{"formula": "TaMo2SbN2", "sg": "P4mm", "xc": "PBEsol", "lowest optical phonon at the zone centre (negative if imaginary) [cm⁻¹]": 53.43}
{"formula": "PbTi2SnO6", "sg": "P4mm", "case": "F substituting for O (1-fold site), 8.33% F", "xc": "PBEsol", "remark": "doubtful", "net spin moment of the cell [μB]": 0.156, "largest spin moment on one atom [μB]": 0.050}